First-principles data

wurtzite AlN [P63mc], Au_Al center / r²SCAN with HSE06 band edges (remark: such peaks were too low in GaN) / emission peak if radiative (hole capture at charge -2): 2.42 eV
O-site N dopant in a-InGaZnO4, O site originally coordinated by Ga (1.91 Å) and three In (2.14, 2.26, 2.33 Å), E_F at the CBM, referenced to ½N2 and ½O2 / DD-PBE0 (remark: a learned potential made the glass; not checked against measurements, and a related check on crystals missed; a single hole may be bound too weakly; one site in one model) / formation energy (charge 0): 4.95 eV
the gas-phase oxidative addition Ru(dmbd)(CO)2 + CH3OH → RuH(CH3O)(dmbd)(CO)2, dmbd: 2,3-dimethylbutadiene / transition-state theory with Eckart tunneling on PW6B95-D3(BJ)//ωB97X-D3(BJ) (remark: the same calculation in ωB97M-V missed its lab check on rates; part of the path wasn't followed, so the barrier may be higher; may be far slower at low pressure) / log10 of the rate constant in cm³ molecule⁻¹ s⁻¹ (100 °C, high-pressure limit): -27.9 / log10 of the rate constant in cm³ molecule⁻¹ s⁻¹ (200 °C, high-pressure limit): -25.3 / log10 of the rate constant in cm³ molecule⁻¹ s⁻¹ (300 °C, high-pressure limit): -23.5 / log10 of the rate constant in cm³ molecule⁻¹ s⁻¹ (400 °C, high-pressure limit): -22.2
Rh [Fm-3m], free-standing 0.67 nm thick (110) film, 5 atomic layers, with 9.8 H atoms/nm² adsorbed in an ordered layer on the top face, 300 K, current along [001] / PBEsol on rescaled r²SCAN geometries (remark: not checked against measurements; functionals differ widely on its moments) / ballistic conductance per width (Fermi level shifted by -0.2 eV): 9.48 G₀/nm / ballistic conductance per width (Fermi level shifted by -0.1 eV): 9.04 G₀/nm / ballistic conductance per width (Fermi level shifted by +0.1 eV): 12.0 G₀/nm / ballistic conductance per width (Fermi level shifted by +0.2 eV): 12.7 G₀/nm